First-principles data

- CuAg₄, slab model of the (001) surface, about 11 Å thick ({103} on the underlying tetragonal axes), with Zn for the outermost Ag: GGA-PBEsol work function Φ 4.25 eV